First-principles data

- Ge2Te3 (space group P-31m), sheet, 1 layer: DFT-LDA work function Φ 5.3 eV